When NH2 adsorbed on Ru(0001) precovered with 0.6 cymene per nm² (1.59 nm² cell, cymene: p-cymene) is calculated with r2SCAN+rVV10//rev-vdW-DF2 (remark: the same calculation in rev-vdW-DF2 missed its lab check on clean surfaces; the clean surface's cell may differ in width), the change in adsorption energy from the clean surface (positive if weaker) is 0.08 eV.